Calculations on HfO₈Ti₃ (No. 8) with LAK yield a calculated electronic band gap of 2.81 eV.